## m-hafnium dioxide, N_O-Sc_Hf pair, charge -1, spin 1/2, on the O site with 4 Hf at a mean 2.20 Å, about C1 symmetry, nucleus: O with 2 Hf at 2.04 to 2.10 Å and 1 Sc at 2.07 Å, 2.63 Å from the atom with the most spin, mean of 2 alike
HSE results
remark: this charge is never the stable one
oxygen-17 hyperfine interaction tensor eigenvalue closest to zero: -7.80 MHz
¹⁷O principal hyperfine coupling constant (middle by magnitude): -7.95 MHz
largest-magnitude principal value of the ¹⁷O hyperfine tensor: -26.7 MHz
core-polarisation term of the isotropic ¹⁷O HFCC: 4.92 MHz

## monoclinic zirconium oxide, La_Zr-Nb_Zr pair, charge -1, spin 1/2, about C1 symmetry, nucleus: O with 1 Nb at 2.15 Å and 3 Zr at 2.16 to 2.27 Å, 2.15 Å from the atom with the most spin
HSE results
oxygen-17 hyperfine interaction tensor eigenvalue closest to zero: 4.03 MHz
¹⁷O principal hyperfine coupling constant (middle by magnitude): -4.56 MHz
largest-magnitude principal value of the ¹⁷O hyperfine tensor: 5.09 MHz
core-polarisation term of the isotropic ¹⁷O HFCC: 1.04 MHz

## alpha-quartz SiO2 [P3221], Ga on Si's site next to interstitial Li, charge +1, spin 1/2, about C1 symmetry, nucleus: O with 1 Si at 1.70 Å and 1 Ga at 1.93 Å, with the most spin
HSE results
remark: HSE06, which gave the structure, may spread the hole too far
oxygen-17 hyperfine interaction tensor eigenvalue closest to zero: 75.2 MHz
¹⁷O principal hyperfine coupling constant (middle by magnitude): 76.7 MHz
largest-magnitude principal value of the ¹⁷O hyperfine tensor: -304 MHz
core-polarisation term of the isotropic ¹⁷O HFCC: 106 MHz

## α-Al2O3 [R-3c], La on Al's site next to interstitial Cu, charge +3, spin 1, about C1 symmetry, nucleus: O with 4 Al at 1.90 to 2.13 Å and 1 Cu at 1.92 Å, 1.92 Å from the atom with the most spin
HSE results
oxygen-17 hyperfine interaction tensor eigenvalue closest to zero: -4.42 MHz
¹⁷O principal hyperfine coupling constant (middle by magnitude): -4.52 MHz
largest-magnitude principal value of the ¹⁷O hyperfine tensor: -49.9 MHz
core-polarisation term of the isotropic ¹⁷O HFCC: 11.9 MHz